## α-cristobalite SiO2(101) with 4.9 single silanols per nm², band of the O-H stretch of OH bonded to Hf (the 3rd highest in wavenumber of 3 such; one mode per cell) at the reacting site after the step O-Hf(NEtMe)(OH)2* + H2O → O-Hf(OH)3* + HNEtMe (earlier: Hf(NEtMe)4 binds at O-H and loses NEtMe as HNEtMe, then H2O replaces the grafted group's NEtMe with OH, releasing HNEtMe (twice)), 1.6 nm² cell
r2SCAN+rVV10 results
remark: such values missed their lab check in r2SCAN+rVV10; the product may have lower forms
harmonic wavenumber: 3807 1/cm
ν_anh (Morse estimate): 3623 1/cm
harmonic wavenumber with deuterium substituted for hydrogen: 2771 1/cm